DFT results

TASK on r2SCAN geometries run on GaAs:Sc (F-43m, N_Sc = 6.9×10²⁰ cm⁻³, 3.12% of Ga sites), periodic array of neutral dopants, at the undoped r2SCAN lattice, no spin-orbit coupling (remark: not checked against measurements) finished: number of free carriers per dopant atom in the host bands = 0.00